Relaxed structures from a DFT study of Si2N2O (Cmc21); sinoite structure, axes c < b < a, in tension along [100]

They can include metastable forms, forms that only their symmetry keeps from distorting, and reference structures, such as a clean host or a free molecule. Many lattices were held, and may come from another functional.

The crystal (Si2N2O), relaxed in r2SCAN with its tensile strain held at 1% and its other strains free:
{"group": "Cmc2_1", "cell": {"a": 8.97, "b": 5.481, "c": 4.847}, "sites": [["N", "8b", 0.2183, 0.1244, 0.8738], ["O", "4a", 0, 0.2102, 0.269], ["Si", "8b", 0.176, 0.1514, 0.2187]]}

The crystal (Si2N2O), relaxed in r2SCAN with its tensile strain held at 2.5% and its other strains free:
{"group": "Cmc2_1", "cell": {"a": 9.104, "b": 5.454, "c": 4.838}, "sites": [["N", "8b", 0.2184, 0.1244, 0.8742], ["O", "4a", 0, 0.2082, 0.2671], ["Si", "8b", 0.1749, 0.1525, 0.2192]]}

The crystal (Si2N2O), relaxed in r2SCAN with its tensile strain held at 5% and its other strains free:
{"group": "Cmc2_1", "cell": {"a": 9.326, "b": 5.409, "c": 4.821}, "sites": [["N", "8b", 0.2182, 0.125, 0.8747], ["O", "4a", 0, 0.206, 0.2644], ["Si", "8b", 0.1731, 0.1543, 0.2201]]}

The crystal (Si2N2O), relaxed in r2SCAN with its tensile strain held at 7.5% and its other strains free:
{"group": "Cmc2_1", "cell": {"a": 9.548, "b": 5.359, "c": 4.801}, "sites": [["N", "8b", 0.217, 0.126, 0.1254], ["O", "4a", 0, 0.2057, 0.7372], ["Si", "8b", 0.1713, 0.1565, 0.7791]]}

The crystal (Si2N2O), relaxed in r2SCAN with its tensile strain held at 10% and its other strains free:
{"group": "Cmc2_1", "cell": {"a": 9.77, "b": 5.312, "c": 4.783}, "sites": [["N", "8b", 0.216, 0.1272, 0.1254], ["O", "4a", 0, 0.2052, 0.7387], ["Si", "8b", 0.1697, 0.1585, 0.7782]]}

The crystal (Si2N2O), relaxed in r2SCAN with its tensile strain held at 12.5% and its other strains free:
{"group": "Cmc2_1", "cell": {"a": 9.992, "b": 5.264, "c": 4.766}, "sites": [["N", "8b", 0.2148, 0.1288, 0.1256], ["O", "4a", 0, 0.2049, 0.74], ["Si", "8b", 0.1683, 0.1603, 0.7774]]}

The crystal (Si2N2O), relaxed in r2SCAN with its tensile strain held at 15% and its other strains free:
{"group": "Cmc2_1", "cell": {"a": 10.214, "b": 5.217, "c": 4.749}, "sites": [["N", "8b", 0.2135, 0.1306, 0.1259], ["O", "4a", 0, 0.2049, 0.741], ["Si", "8b", 0.167, 0.1619, 0.7765]]}

The crystal (Si2N2O), relaxed in r2SCAN with its tensile strain held at 17.5% and its other strains free:
{"group": "Cmc2_1", "cell": {"a": 10.436, "b": 5.173, "c": 4.734}, "sites": [["N", "8b", 0.2124, 0.1326, 0.1262], ["O", "4a", 0, 0.2045, 0.7422], ["Si", "8b", 0.166, 0.1632, 0.7757]]}

The crystal (Si2N2O), relaxed in r2SCAN with its tensile strain held at 20% and its other strains free:
{"group": "Cmc2_1", "cell": {"a": 10.658, "b": 5.125, "c": 4.718}, "sites": [["N", "8b", 0.2105, 0.1349, 0.1268], ["O", "4a", 0, 0.2058, 0.7423], ["Si", "8b", 0.1649, 0.1646, 0.7751]]}

The crystal (Si2N2O), relaxed in r2SCAN with its tensile strain held at 22.5% and its other strains free:
{"group": "Cmc2_1", "cell": {"a": 10.88, "b": 5.084, "c": 4.707}, "sites": [["N", "8b", 0.2096, 0.1371, 0.1268], ["O", "4a", 0, 0.2045, 0.7438], ["Si", "8b", 0.164, 0.1652, 0.7743]]}

The crystal (Si2N2O), relaxed in r2SCAN with its tensile strain held at 25% and its other strains free:
{"group": "Cmc2_1", "cell": {"a": 11.102, "b": 5.036, "c": 4.693}, "sites": [["N", "8b", 0.2076, 0.1396, 0.1274], ["O", "4a", 0, 0.2059, 0.7438], ["Si", "8b", 0.163, 0.1663, 0.7737]]}

The crystal (Si2N2O), relaxed in r2SCAN with its tensile strain held at 27.5% and its other strains free:
{"group": "Cmc2_1", "cell": {"a": 11.324, "b": 4.997, "c": 4.686}, "sites": [["N", "8b", 0.2075, 0.1422, 0.1269], ["O", "4a", 0, 0.2024, 0.7462], ["Si", "8b", 0.1625, 0.1658, 0.773]]}

The crystal (Si2N2O), relaxed in r2SCAN with its tensile strain held at 30% and its other strains free:
{"group": "Cmc2_1", "cell": {"a": 11.546, "b": 4.942, "c": 4.674}, "sites": [["N", "8b", 0.2048, 0.1455, 0.1277], ["O", "4a", 0, 0.2054, 0.7455], ["Si", "8b", 0.1614, 0.1666, 0.7726]]}

The crystal (Si2N2O), relaxed in r2SCAN with its tensile strain held at 32.5% and its other strains free:
{"group": "Cmc2_1", "cell": {"a": 11.768, "b": 4.883, "c": 4.665}, "sites": [["N", "8b", 0.2033, 0.149, 0.1276], ["O", "4a", 0, 0.2051, 0.7461], ["Si", "8b", 0.1599, 0.1663, 0.7723]]}

The crystal (Si2N2O), relaxed in r2SCAN with its tensile strain held at 33.13% and its other strains free, with forces of up to 0.12 eV/Å left:
{"group": "Cmc2_1", "cell": {"a": 11.824, "b": 4.854, "c": 4.663}, "sites": [["N", "8b", 0.2016, 0.151, 0.1279], ["O", "4a", 0, 0.2058, 0.7459], ["Si", "8b", 0.1592, 0.1663, 0.7722]]}

The crystal (Si2N2O), relaxed in r2SCAN with its tensile strain held at 33.13% and its other strains free:
{"group": "Cmc2_1", "cell": {"a": 11.824, "b": 4.779, "c": 4.661}, "sites": [["N", "8b", 0.1986, 0.1555, 0.1281], ["O", "4a", 0, 0.2069, 0.7443], ["Si", "8b", 0.1564, 0.1657, 0.7727]]}

The crystal (Si2N2O), relaxed in r2SCAN with its tensile strain held at 31.72% and its other strains free:
{"group": "Cmc2_1", "cell": {"a": 11.699, "b": 4.888, "c": 4.656}, "sites": [["N", "8b", 0.2024, 0.1503, 0.1283], ["O", "4a", 0, 0.2057, 0.7443], ["Si", "8b", 0.1591, 0.1652, 0.7726]]}

The crystal (Si2N2O), relaxed in r2SCAN with its tensile strain held at 32.5% and its other strains free:
{"group": "Cmc2_1", "cell": {"a": 11.768, "b": 4.834, "c": 4.662}, "sites": [["N", "8b", 0.201, 0.1525, 0.128], ["O", "4a", 0, 0.2061, 0.7453], ["Si", "8b", 0.1584, 0.1662, 0.7723]]}

The crystal (Si2N2O), relaxed in PBEsol with its tensile strain held at 1% and its other strains free:
{"group": "Cmc2_1", "cell": {"a": 9.015, "b": 5.502, "c": 4.861}, "sites": [["N", "8b", 0.2183, 0.1242, 0.8734], ["O", "4a", 0, 0.211, 0.2701], ["Si", "8b", 0.1758, 0.1516, 0.2186]]}

The crystal (Si2N2O), relaxed in PBEsol with its tensile strain held at 2.5% and its other strains free:
{"group": "Cmc2_1", "cell": {"a": 9.149, "b": 5.475, "c": 4.851}, "sites": [["N", "8b", 0.2184, 0.1243, 0.8738], ["O", "4a", 0, 0.2091, 0.268], ["Si", "8b", 0.1747, 0.1527, 0.2191]]}

The crystal (Si2N2O), relaxed in PBEsol with its tensile strain held at 5% and its other strains free:
{"group": "Cmc2_1", "cell": {"a": 9.372, "b": 5.429, "c": 4.833}, "sites": [["N", "8b", 0.2182, 0.1248, 0.8744], ["O", "4a", 0, 0.2064, 0.265], ["Si", "8b", 0.173, 0.1546, 0.2201]]}

The crystal (Si2N2O), relaxed in PBEsol with its tensile strain held at 7.5% and its other strains free:
{"group": "Cmc2_1", "cell": {"a": 9.595, "b": 5.376, "c": 4.812}, "sites": [["N", "8b", 0.2169, 0.1259, 0.1257], ["O", "4a", 0, 0.2062, 0.7367], ["Si", "8b", 0.1711, 0.1569, 0.779]]}

The crystal (Si2N2O), relaxed in PBEsol with its tensile strain held at 10% and its other strains free:
{"group": "Cmc2_1", "cell": {"a": 9.819, "b": 5.329, "c": 4.793}, "sites": [["N", "8b", 0.216, 0.3728, 0.6257], ["O", "4a", 0, 0.2948, 0.2385], ["Si", "8b", 0.1695, 0.3411, 0.278]]}

The crystal (Si2N2O), relaxed in PBEsol with its tensile strain held at 12.5% and its other strains free:
{"group": "Cmc2_1", "cell": {"a": 10.042, "b": 5.278, "c": 4.774}, "sites": [["N", "8b", 0.2145, 0.129, 0.1261], ["O", "4a", 0, 0.2055, 0.7396], ["Si", "8b", 0.168, 0.1608, 0.7771]]}

The crystal (Si2N2O), relaxed in PBEsol with its tensile strain held at 15% and its other strains free:
{"group": "Cmc2_1", "cell": {"a": 10.265, "b": 5.227, "c": 4.755}, "sites": [["N", "8b", 0.2129, 0.1311, 0.1266], ["O", "4a", 0, 0.206, 0.7404], ["Si", "8b", 0.1666, 0.1626, 0.7761]]}

The crystal (Si2N2O), relaxed in PBEsol with its tensile strain held at 17.5% and its other strains free:
{"group": "Cmc2_1", "cell": {"a": 10.488, "b": 5.178, "c": 4.736}, "sites": [["N", "8b", 0.2114, 0.1334, 0.1272], ["O", "4a", 0, 0.2062, 0.7413], ["Si", "8b", 0.1654, 0.1641, 0.7752]]}

The crystal (Si2N2O), relaxed in PBEsol with its tensile strain held at 20% and its other strains free:
{"group": "Cmc2_1", "cell": {"a": 10.711, "b": 5.135, "c": 4.722}, "sites": [["N", "8b", 0.2109, 0.1357, 0.1272], ["O", "4a", 0, 0.204, 0.7432], ["Si", "8b", 0.1646, 0.1648, 0.7742]]}

The crystal (Si2N2O), relaxed in PBEsol with its tensile strain held at 22.5% and its other strains free:
{"group": "Cmc2_1", "cell": {"a": 10.934, "b": 5.082, "c": 4.704}, "sites": [["N", "8b", 0.2086, 0.1387, 0.1281], ["O", "4a", 0, 0.2059, 0.7431], ["Si", "8b", 0.1635, 0.1663, 0.7734]]}

The crystal (Si2N2O), relaxed in PBEsol with its tensile strain held at 25% and its other strains free:
{"group": "Cmc2_1", "cell": {"a": 11.157, "b": 5.032, "c": 4.689}, "sites": [["N", "8b", 0.207, 0.1418, 0.1285], ["O", "4a", 0, 0.2056, 0.744], ["Si", "8b", 0.1625, 0.167, 0.7725]]}

The crystal (Si2N2O), relaxed in PBEsol with its tensile strain held at 27.5% and its other strains free:
{"group": "Cmc2_1", "cell": {"a": 11.381, "b": 4.977, "c": 4.673}, "sites": [["N", "8b", 0.2057, 0.1451, 0.1289], ["O", "4a", 0, 0.2054, 0.7448], ["Si", "8b", 0.1614, 0.1675, 0.7717]]}

The crystal (Si2N2O), relaxed in PBEsol with its tensile strain held at 30% and its other strains free:
{"group": "Cmc2_1", "cell": {"a": 11.604, "b": 4.913, "c": 4.657}, "sites": [["N", "8b", 0.2038, 0.1493, 0.1294], ["O", "4a", 0, 0.2052, 0.7455], ["Si", "8b", 0.1601, 0.1679, 0.7709]]}

The crystal (Si2N2O), relaxed in PBEsol with its tensile strain held at 31.25% and its other strains free:
{"group": "Cmc2_1", "cell": {"a": 11.715, "b": 4.868, "c": 4.647}, "sites": [["N", "8b", 0.202, 0.152, 0.13], ["O", "4a", 0, 0.2069, 0.745], ["Si", "8b", 0.159, 0.1685, 0.7705]]}

The crystal (Si2N2O), relaxed in PBEsol with its tensile strain held at 31.87% and its other strains free:
{"group": "Cmc2_1", "cell": {"a": 11.771, "b": 4.834, "c": 4.64}, "sites": [["N", "8b", 0.2009, 0.1541, 0.1303], ["O", "4a", 0, 0.2075, 0.7447], ["Si", "8b", 0.1582, 0.1687, 0.7703]]}

The crystal (Si2N2O), relaxed in PBEsol with its tensile strain held at 31.25% and its other strains free:
{"group": "Cmc2_1", "cell": {"a": 11.715, "b": 4.811, "c": 4.632}, "sites": [["N", "8b", 0.2001, 0.1561, 0.1313], ["O", "4a", 0, 0.209, 0.7435], ["Si", "8b", 0.1578, 0.1697, 0.77]]}

The crystal (Si2N2O), relaxed in RPBE with its tensile strain held at 1% and its other strains free:
{"group": "Cmc2_1", "cell": {"a": 9.093, "b": 5.555, "c": 4.914}, "sites": [["N", "8b", 0.2199, 0.1235, 0.875], ["O", "4a", 0, 0.208, 0.2662], ["Si", "8b", 0.1763, 0.1509, 0.2189]]}

The crystal (Si2N2O), relaxed in RPBE with its tensile strain held at 2.5% and its other strains free:
{"group": "Cmc2_1", "cell": {"a": 9.228, "b": 5.529, "c": 4.904}, "sites": [["N", "8b", 0.2198, 0.1237, 0.8754], ["O", "4a", 0, 0.2064, 0.2644], ["Si", "8b", 0.1752, 0.1519, 0.2194]]}

The crystal (Si2N2O), relaxed in RPBE with its tensile strain held at 5% and its other strains free:
{"group": "Cmc2_1", "cell": {"a": 9.453, "b": 5.483, "c": 4.886}, "sites": [["N", "8b", 0.2193, 0.124, 0.8757], ["O", "4a", 0, 0.205, 0.2622], ["Si", "8b", 0.1733, 0.154, 0.2202]]}

The crystal (Si2N2O), relaxed in RPBE with its tensile strain held at 7.5% and its other strains free:
{"group": "Cmc2_1", "cell": {"a": 9.678, "b": 5.436, "c": 4.869}, "sites": [["N", "8b", 0.2183, 0.1252, 0.1243], ["O", "4a", 0, 0.2043, 0.7394], ["Si", "8b", 0.1716, 0.1559, 0.779]]}

The crystal (Si2N2O), relaxed in RPBE with its tensile strain held at 10% and its other strains free:
{"group": "Cmc2_1", "cell": {"a": 9.903, "b": 5.388, "c": 4.849}, "sites": [["N", "8b", 0.2169, 0.1265, 0.1246], ["O", "4a", 0, 0.2048, 0.7403], ["Si", "8b", 0.17, 0.158, 0.7782]]}

The crystal (Si2N2O), relaxed in RPBE with its tensile strain held at 12.5% and its other strains free:
{"group": "Cmc2_1", "cell": {"a": 10.129, "b": 5.342, "c": 4.833}, "sites": [["N", "8b", 0.2157, 0.1284, 0.1247], ["O", "4a", 0, 0.2043, 0.742], ["Si", "8b", 0.1687, 0.1594, 0.7772]]}

The crystal (Si2N2O), relaxed in RPBE with its tensile strain held at 15% and its other strains free:
{"group": "Cmc2_1", "cell": {"a": 10.354, "b": 5.299, "c": 4.815}, "sites": [["N", "8b", 0.2142, 0.1298, 0.1253], ["O", "4a", 0, 0.2052, 0.7422], ["Si", "8b", 0.1673, 0.1613, 0.7766]]}

The crystal (Si2N2O), relaxed in RPBE with its tensile strain held at 17.5% and its other strains free:
{"group": "Cmc2_1", "cell": {"a": 10.579, "b": 5.257, "c": 4.801}, "sites": [["N", "8b", 0.2127, 0.1316, 0.1256], ["O", "4a", 0, 0.2057, 0.7429], ["Si", "8b", 0.1662, 0.1625, 0.7759]]}

The crystal (Si2N2O), relaxed in RPBE with its tensile strain held at 20% and its other strains free:
{"group": "Cmc2_1", "cell": {"a": 10.804, "b": 5.221, "c": 4.79}, "sites": [["N", "8b", 0.2121, 0.1336, 0.1254], ["O", "4a", 0, 0.2036, 0.7449], ["Si", "8b", 0.1655, 0.1627, 0.7751]]}

The crystal (Si2N2O), relaxed in RPBE with its tensile strain held at 22.5% and its other strains free:
{"group": "Cmc2_1", "cell": {"a": 11.029, "b": 5.185, "c": 4.781}, "sites": [["N", "8b", 0.2111, 0.1357, 0.1254], ["O", "4a", 0, 0.2026, 0.7463], ["Si", "8b", 0.1648, 0.163, 0.7744]]}

The crystal (Si2N2O), relaxed in RPBE with its tensile strain held at 25% and its other strains free:
{"group": "Cmc2_1", "cell": {"a": 11.254, "b": 5.147, "c": 4.769}, "sites": [["N", "8b", 0.2097, 0.1377, 0.1257], ["O", "4a", 0, 0.2033, 0.7468], ["Si", "8b", 0.164, 0.1637, 0.7739]]}

The crystal (Si2N2O), relaxed in RPBE with its tensile strain held at 27.5% and its other strains free:
{"group": "Cmc2_1", "cell": {"a": 11.479, "b": 5.109, "c": 4.761}, "sites": [["N", "8b", 0.2083, 0.1403, 0.1258], ["O", "4a", 0, 0.2028, 0.7479], ["Si", "8b", 0.1633, 0.1637, 0.7733]]}

The crystal (Si2N2O), relaxed in RPBE with its tensile strain held at 30% and its other strains free:
{"group": "Cmc2_1", "cell": {"a": 11.704, "b": 5.068, "c": 4.753}, "sites": [["N", "8b", 0.207, 0.1428, 0.1258], ["O", "4a", 0, 0.2027, 0.749], ["Si", "8b", 0.1624, 0.1637, 0.7727]]}

The crystal (Si2N2O), relaxed in RPBE with its tensile strain held at 33.75% and its other strains free:
{"group": "Cmc2_1", "cell": {"a": 12.042, "b": 4.992, "c": 4.743}, "sites": [["N", "8b", 0.2039, 0.1477, 0.1254], ["O", "4a", 0, 0.2022, 0.7511], ["Si", "8b", 0.1603, 0.1628, 0.772]]}

The crystal (Si2N2O), relaxed in RPBE with its tensile strain held at 33.13% and its other strains free:
{"group": "Cmc2_1", "cell": {"a": 11.986, "b": 4.978, "c": 4.752}, "sites": [["N", "8b", 0.2022, 0.1489, 0.1251], ["O", "4a", 0, 0.2015, 0.7499], ["Si", "8b", 0.1585, 0.1607, 0.773]]}

The crystal (Si2N2O), relaxed in RPBE with its tensile strain held at 32.5% and its other strains free:
{"group": "Cmc2_1", "cell": {"a": 11.929, "b": 5.004, "c": 4.747}, "sites": [["N", "8b", 0.2038, 0.1475, 0.1257], ["O", "4a", 0, 0.2012, 0.7497], ["Si", "8b", 0.1602, 0.1621, 0.7724]]}

The crystal (Si2N2O), relaxed in RPBE with its tensile strain held at 31.69% and its other strains free:
{"group": "Cmc2_1", "cell": {"a": 11.856, "b": 5.023, "c": 4.747}, "sites": [["N", "8b", 0.2049, 0.146, 0.1259], ["O", "4a", 0, 0.2022, 0.7492], ["Si", "8b", 0.1609, 0.1629, 0.7725]]}
